Compound  System  Method  Remark  Log10 of the equilibrium fractional coverage by the intact molecule, ignoring reactions (250 °C)
amorphous SiO2 surface bearing 4.1 OH groups per nm²  bis(ethylbenzene)molybdenum adsorbed on a full inhibitor layer of acetic acid (bound by AcOH + OH* → C2H3O2* + H2O; 3.4 per nm²), supercell area 1.45 nm², p_gas = 10 Pa  transition-state theory on optB88-vdW//r²SCAN+rVV10  not checked against measurements; one patch of a glass that a learned potential made; the slab has a lower form; with estimated vibrations  -6.0